Crystal  Space group  System  Method  Calculated Eg^dir [eV]
LuMgNO  P4/mmm, tetragonal  constrained to the MgScNO lattice  r2SCANh  1.485